Calculated properties

formula & space group & system & theory & remark & net magnetic moment [μB/atom] \\
\hline
Fe-Co compound FeCo$_{3}$ & P4/mmm, tetragonal & - & AM05 & - & 1.88 \\
Ir-Co compound IrCo$_{3}$ & Pm$\bar{3}$m, cubic & in the unit cell of TiCo$_{3}$ & DFT-PBEsol & doubtful & 0.96 \\
SnCu$_{3}$CdSiO$_{8}$ & R3m, rhombohedral & - & DFT-PBE & - & 0.21 \\
PtCr$_{2}$Se$_{2}$Te$_{4}$ & P3m1, trigonal & - & rev-vdW-DF2 & - & 0.58 \\